According to r2SCAN+rVV10, Rb2Er2PaS6 (space group No. 12) has an effective electron mass at 17° to the a direction of 1.4 m_0, an electron mass parallel to the b-axis of 1.5 m_0 and an electron effective mass m_e* at 17° from the (001) normal of 1.6 m_0.